Computed values

## Ta2O5(100) (C2/c)/MgF2(110) (P4_2/mnm) heterostructure
r2SCAN+rVV10 with HSE06 band edges results
VBM of Ta2O5 relative to MgF2: 2.28 eV
CBM of Ta2O5 relative to MgF2: -2.67 eV

## MnF2(101) (P4_2/mnm)/FeF2(101) (P4_2/mnm) heterostructure, lattice match 2
r2SCAN+rVV10 with HSE06 band edges results
VBM of MnF2 relative to FeF2: -1.19 eV
CBM of MnF2 relative to FeF2: -0.0830 eV

## R-3m RbLuS2(0001) on I-42d CuInS2(101)
r2SCAN+rVV10 with HSE06 band edges results
VBM of RbLuS2 relative to CuInS2: 0.671 eV
CBM of RbLuS2 relative to CuInS2: 2.72 eV

## FeP2(001) (Pnnm)/Sr3V2O8(0001) (R-3m) heterostructure, lattice match 2
r2SCAN+rVV10 with HSE06 band edges results
VBM of FeP2 relative to Sr3V2O8: 2.38 eV
CBM of FeP2 relative to Sr3V2O8: -1.24 eV

## ZrO2(101) (P4_2/nmc)/MoS2(0001) (P6_3/mmc) heterostructure
r2SCAN+rVV10 with HSE06 band edges results
VBM of ZrO2 relative to MoS2: -2.47 eV
CBM of ZrO2 relative to MoS2: 1.78 eV

## Sc2O3(100) (Ia-3)/Ba2ZnSb2(010) (Ibam) heterostructure
r2SCAN+rVV10 with HSE06 band edges results
VBM of Sc2O3 relative to Ba2ZnSb2: -3.84 eV
CBM of Sc2O3 relative to Ba2ZnSb2: 1.23 eV

## CdSe(110) (F-43m)/SiO2(01-11) (P3_221) heterostructure
r2SCAN+rVV10 with HSE06 band edges results
VBM of CdSe relative to SiO2: 3.33 eV
CBM of CdSe relative to SiO2: -3.14 eV

## ZrO2(111) (Fm-3m)/GaS(0001) (P6_3/mmc) heterostructure
r2SCAN+rVV10 with HSE06 band edges results
VBM of ZrO2 relative to GaS: -1.14 eV
CBM of ZrO2 relative to GaS: 1.58 eV

## InGaO3(10-12) (P6_3/mmc)/Ag3PS4(100) (Pmn2_1) heterostructure
r2SCAN+rVV10 with HSE06 band edges results
VBM of InGaO3 relative to Ag3PS4: -2.26 eV
CBM of InGaO3 relative to Ag3PS4: -1.26 eV

## K3Sb(10-11) (P6_3/mmc)/Ga2O3(100) (C2/m) heterostructure
r2SCAN+rVV10 with HSE06 band edges results
VBM of K3Sb relative to Ga2O3: 3.53 eV
CBM of K3Sb relative to Ga2O3: 0.229 eV

## RbLuO2(10-14) (R-3m)/ZnO(10-10) (P6_3mc) heterostructure, lattice match 4
r2SCAN+rVV10 with HSE06 band edges results
VBM of RbLuO2 relative to ZnO: -0.0409 eV
CBM of RbLuO2 relative to ZnO: 2.61 eV

## GaAs(110) (F-43m)/SrZrO3(100) (Pm-3m) heterostructure, lattice match 3
r2SCAN+rVV10 with HSE06 band edges results
VBM of GaAs relative to SrZrO3: 2.53 eV
CBM of GaAs relative to SrZrO3: -1.01 eV

## ZnGeN2(010) (Pna2_1)/GeSe(001) (Pnma) heterostructure
r2SCAN+rVV10 with HSE06 band edges results
VBM of ZnGeN2 relative to GeSe: -1.56 eV
CBM of ZnGeN2 relative to GeSe: 0.374 eV

## ZnSnAs2(101) (I-42d)/Li2O(111) (Fm-3m) heterostructure
r2SCAN+rVV10 with HSE06 band edges results
VBM of ZnSnAs2 relative to Li2O: 1.53 eV
CBM of ZnSnAs2 relative to Li2O: -4.49 eV

## HgF2(111) (Fm-3m)/YOF(0001) (R-3m) heterostructure
r2SCAN+rVV10 with HSE06 band edges results
VBM of HgF2 relative to YOF: -1.51 eV
CBM of HgF2 relative to YOF: -5.69 eV

## SrSb2O6(11-20) (P-31m)/TaBO4(110) (I4_1/amd) heterostructure
r2SCAN+rVV10 with HSE06 band edges results
VBM of SrSb2O6 relative to TaBO4: -0.950 eV
CBM of SrSb2O6 relative to TaBO4: -1.39 eV

## Pnma CaZrO3(100) on Fm-3m PbTe(110)
r2SCAN+rVV10 with HSE06 band edges results
VBM of CaZrO3 relative to PbTe: -3.26 eV
CBM of CaZrO3 relative to PbTe: 1.98 eV

## SrMg2As2(10-11) (P-3m1)/BeAl2O4(100) (Pnma) heterostructure
r2SCAN+rVV10 with HSE06 band edges results
VBM of SrMg2As2 relative to BeAl2O4: 3.34 eV
CBM of SrMg2As2 relative to BeAl2O4: -3.21 eV

## CuPN2(100) (I-42d)/CdSe(0001)A (P6_3mc) heterostructure
r2SCAN+rVV10 with HSE06 band edges results
VBM of CuPN2 relative to CdSe: -0.0143 eV
CBM of CuPN2 relative to CdSe: 1.82 eV

## MgF2(100) (P4_2/mnm)/CsHgF3(100) (Pm-3m) heterostructure
r2SCAN+rVV10 with HSE06 band edges results
VBM of MgF2 relative to CsHgF3: -2.59 eV
CBM of MgF2 relative to CsHgF3: 4.71 eV

## Ca3GeO(110) (Imma)/WSe2(0001) (P6_3/mmc) heterostructure
r2SCAN+rVV10 with HSE06 band edges results
VBM of Ca3GeO relative to WSe2: 1.29 eV
CBM of Ca3GeO relative to WSe2: 0.482 eV

## NaMgAs(001) (P4/nmm)/ThOS(001) (P4/nmm) heterostructure
r2SCAN+rVV10 with HSE06 band edges results
VBM of NaMgAs relative to ThOS: 1.84 eV
CBM of NaMgAs relative to ThOS: 1.75 eV

## SnS(100) (Pnma)/ScNiSb(110) (F-43m) heterostructure
r2SCAN+rVV10 with HSE06 band edges results
VBM of SnS relative to ScNiSb: -0.864 eV
CBM of SnS relative to ScNiSb: 0.00463 eV

## Ag2SO4(001) (Fddd)/Ag2SeO4(001) (Fddd) heterostructure
r2SCAN+rVV10 with HSE06 band edges results
VBM of Ag2SO4 relative to Ag2SeO4: 0.0619 eV
CBM of Ag2SO4 relative to Ag2SeO4: 1.19 eV

## CaHI(001) (P4/nmm)/SrN2O6(100) (Pa-3) heterostructure
r2SCAN+rVV10 with HSE06 band edges results
VBM of CaHI relative to SrN2O6: 3.12 eV
CBM of CaHI relative to SrN2O6: 1.25 eV

## AlSb(110) (F-43m)/YF3(010) (Pnma) heterostructure
r2SCAN+rVV10 with HSE06 band edges results
VBM of AlSb relative to YF3: 6.99 eV
CBM of AlSb relative to YF3: -1.77 eV

## CaAgP(10-10) (P-62m)/BaCl2(001) (Pnma) heterostructure
r2SCAN+rVV10 with HSE06 band edges results
VBM of CaAgP relative to BaCl2: 5.26 eV
CBM of CaAgP relative to BaCl2: -0.846 eV

## ZnS(100) (F-43m)/ZnO(11-20) (P6_3mc) heterostructure
r2SCAN+rVV10 with HSE06 band edges results
VBM of ZnS relative to ZnO: 0.396 eV
CBM of ZnS relative to ZnO: 1.28 eV
measured: the interface of ZnS with ZnO: valence band offset = 1.7 eV (ZnS's edge is the higher, film, 298 K, UPS), conduction band offset = 2.15 eV (ZnS's edge is the higher, film, 298 K, derived from measured valence offset and band gaps, UPS plus band gaps)

## CaNb2O6(100) (Pbcn)/MgMoN2(0001) (P6_3/mmc) heterostructure
r2SCAN+rVV10 with HSE06 band edges results
VBM of CaNb2O6 relative to MgMoN2: -5.05 eV
CBM of CaNb2O6 relative to MgMoN2: -1.05 eV

## R-3m KSmS2(10-14) on P3221 SiO2(10-10)
r2SCAN+rVV10 with HSE06 band edges results
remark: 4f levels left out
VBM of KSmS2 relative to SiO2: 2.41 eV
CBM of KSmS2 relative to SiO2: -2.36 eV

## CaMg2Sb2(10-11) (P-3m1)/CdSe(10-10) (P6_3mc) heterostructure
r2SCAN+rVV10 with HSE06 band edges results
VBM of CaMg2Sb2 relative to CdSe: 1.09 eV
CBM of CaMg2Sb2 relative to CdSe: 0.806 eV

## CaMg2Bi2(0001) (P-3m1)/InP(110) (F-43m) heterostructure
r2SCAN+rVV10 with HSE06 band edges results
VBM of CaMg2Bi2 relative to InP: 1.28 eV
CBM of CaMg2Bi2 relative to InP: 0.473 eV